DFT results

r²SCAN gives MgMn4Ge3 in Cmcm, orthorhombic a formation energy of -0.2 eV per atom.
r²SCAN predicts that AgCuPdO2 in P1, triclinic has a mean atomic volume of 13 A^3/atom.
r²SCAN predicts that Li2BaSn in Pmmn, orthorhombic has a bulk modulus B_0 of 24 GPa.
r²SCAN+U predicts that V2O3 in Ibca, orthorhombic has a site magnetic moment (max.) of 1.54 μ_B, a saturation magnetization of 0.00 T and an energy gain of the FM state over the most stable alternative spin configuration of -3.1 meV per magnetic atom. Experiment gives V2O3 (monoclinic, C2/c) an ordered moment of 1.25 μB (for V, antiferromagnetic phase).